Calculated properties

When PtCo (space group #166) is calculated with PBEsol, the density ρ is 16.12 g/cm3, the average nearest-neighbor distance ⟨d$_{NN}$⟩ is 2.513 angstrom, the lattice constant a is 2.664 angstrom, the cell parameter along the c axis is 25.55 angstrom and the mean distance between the cobalt site and the 12 closest atoms is 2.589 angstrom. When PtCo (P4/mmm) is measured, the density is 15.7 g/cm³ (permanent-magnet alloy, 76.7 wt% Pt).